DFT results

According to DFT (PBE), Cu$_{\mathrm{Mg}}$[0] in cubic Laves phase Cu$_2$Mg (24-atom supercell) has an average nearest-neighbor outward relaxation at the defect site of -0.037 Å and a largest displacement magnitude among host-lattice atoms of 0.131 Å.
At the r2SCAN meta-GGA level, a neutral Se-on-Cu antisite (site 1 of 3) in CuNiSe2 [P3m1] (36-atom cell) shows an average nearest-neighbor outward relaxation at the defect site of 0.130 Å and a largest displacement magnitude among host-lattice atoms of 0.412 Å.
According to DFT (PBEsol), V$_{\mathrm{O}}$[0] in MnTiSr$_2$O$_6$ [Fm-3m] (40-atom supercell) (remark: not the ground state) has an average nearest-neighbor outward relaxation at the defect site of 0.049 Å and a largest displacement magnitude among host-lattice atoms of 0.130 Å.
According to DFT (PBEsol), V$_{\mathrm{N}}$[0] (site 4 of 4) in α-Si$_3$N$_4$ (28-atom supercell) has an average nearest-neighbor outward relaxation at the defect site of -0.090 Å and a largest displacement magnitude among host-lattice atoms of 0.091 Å.